Computed values

Calculations on the aqueous conversion of [Ru(C4H4O6)(H2O)3] (octahedral, singlet, ligand bound by 1 alcohol OH and 2 carboxyl O, protonated at alcohol O and coordinated alcohol O) to [Ru(C4H4O6)(H2O)5] (octahedral, singlet, ligand bound by 1 carboxyl O, protonated at alcohol O ×2) (balanced by liquid water; ligand, in any protonation state: L-tartrate) with LC-ωPBE-D3(BJ)/SMD//B3LYP-D4 with no outer waters (remark: not checked against measurements) yield a standard Gibbs energy change at 25 °C of 9.8 kJ/mol.